Computed values

formula	theory	valence band maximum below the vacuum level [eV]
orthorhombic LiO2 (101)	DFT-r2SCAN	4.57